{"formula": "Hg3PI3", "sg": "Pm", "case": "on the lattice of Hg3AsI3", "xc": "r²SCAN", "bulk modulus B [GPa]": 14}
{"formula": "VGa2", "sg": "Fddd", "xc": "MACE-MPA-0 (machine-learned potential)", "bulk modulus B [GPa]": 71}
{"formula": "Al1 Ir5 Nb2", "sg": "Pmmm", "xc": "PET-OMat-S (machine-learned potential)", "bulk modulus B [GPa]": 255}
{"formula": "WRu", "sg": "Pmma", "xc": "PET-OMat-S (machine-learned potential)", "bulk modulus B [GPa]": 282}
{"formula": "Al6 Cu1 Pt1 Ru1", "sg": "P4mm", "xc": "MACE-MPA-0 (machine-learned potential)", "bulk modulus B [GPa]": 121}
{"formula": "Al1 Cu2", "sg": "Immm", "xc": "PET-MAD-S 1.6 (machine-learned potential)", "remark": "doubtful: it relaxed to a cell whose proportions differ from the given one's by over 8%", "bulk modulus B [GPa]": 130}
{"formula": "O5 Si2 Zn1", "sg": "C2/c", "xc": "MACE-MPA-0 (machine-learned potential)", "bulk modulus B [GPa]": 190}
{"formula": "ZnSc2SnN4", "sg": "Pm", "xc": "PET-OMAD-S (machine-learned potential)", "bulk modulus B [GPa]": 138}
{"formula": "C3 Ge1 Si1", "sg": "Imm2", "xc": "PET-OMat-S (machine-learned potential)", "bulk modulus B [GPa]": 185}
{"formula": "Cd3 Cl3 Sb1", "sg": "Pm", "xc": "PBEsol", "bulk modulus B [GPa]": 12}
{"formula": "Br2 Cr1", "sg": "C2/m", "xc": "r2SCAN+rVV10", "bulk modulus B [GPa]": 20}
{"formula": "ZrCd2", "sg": "I41/amd", "xc": "PET-OMat-S (machine-learned potential)", "bulk modulus B [GPa]": 82}
{"formula": "Hg1 Ir1 S4", "sg": "P2/m", "xc": "PBEsol", "bulk modulus B [GPa]": 60}
{"formula": "As1 Ga1 In1 Sb1", "sg": "P4/mmm", "xc": "r²SCAN", "bulk modulus B [GPa]": 65}
{"formula": "Co2 Cu1 Ni1 Sn4", "sg": "C2/m", "xc": "SevenNet-l3i5 (machine-learned potential)", "bulk modulus B [GPa]": 116}
{"formula": "Hg1 Mg2 Te4 Zn1", "sg": "R3m", "xc": "PET-OMat-S (machine-learned potential)", "bulk modulus B [GPa]": 35}
{"formula": "Ba1 O6 Pb1 Ta2", "sg": "P4/mmm", "xc": "MACE-MPA-0 (machine-learned potential)", "bulk modulus B [GPa]": 171}
{"formula": "Cu2 Fe1 Pd1", "sg": "I-4m2", "xc": "MACE-MPA-0 (machine-learned potential)", "bulk modulus B [GPa]": 160}
{"formula": "Al1 As3 Ga1 In1", "sg": "P3m1", "xc": "PET-MAD-S 1.6 (machine-learned potential)", "bulk modulus B [GPa]": 62}
{"formula": "Cu1 N3 Pr2", "sg": "Immm", "xc": "SevenNet-0 (machine-learned potential)", "bulk modulus B [GPa]": 150}
{"formula": "Cd1 Mg1 O2", "sg": "Cmc21", "xc": "PBEsol", "bulk modulus B [GPa]": 121}
{"formula": "Ag1 B1 C4 N4", "sg": "P-43m", "xc": "PBEsol", "bulk modulus B [GPa]": 42}
{"formula": "Ga3 In1 N4", "sg": "Pmm2", "xc": "GFN1-xTB (tight binding)", "bulk modulus B [GPa]": 93}
{"formula": "WPd5Te", "sg": "P4/mmm", "xc": "MACE-MPA-0 (machine-learned potential)", "bulk modulus B [GPa]": 128}
{"formula": "PtBi", "sg": "P63/mmc", "case": "on the lattice of PtSb", "xc": "r²SCAN", "bulk modulus B [GPa]": 187}
{"formula": "Pd1 Y2 Zn1", "sg": "P4/mmm", "xc": "PBEsol", "bulk modulus B [GPa]": 80}
{"formula": "Cd1 Pb4 S2 Se3", "sg": "R-3m", "case": "using the Pb4MgS2Se3 cell parameters", "xc": "PBEsol", "bulk modulus B [GPa]": 63}
{"formula": "Mo3Ir4Co", "sg": "Cmm2", "xc": "r²SCAN", "bulk modulus B [GPa]": 311}
{"formula": "Cu1 Ni2 Pt12", "sg": "I4/m", "xc": "SevenNet-0 (machine-learned potential)", "bulk modulus B [GPa]": 215}
{"formula": "half-Heusler ErNiBi", "sg": "F-43m", "xc": "PET-OMat-S (machine-learned potential)", "bulk modulus B [GPa]": 84}
{"formula": "Co1 Ni1 Zr1", "sg": "Cmcm", "case": "using the TaCoNi cell parameters", "xc": "HSE06", "bulk modulus B [GPa]": 260}
{"formula": "Fe2 Ge1 Ni9", "sg": "P4/mmm", "xc": "r²SCAN", "bulk modulus B [GPa]": 212}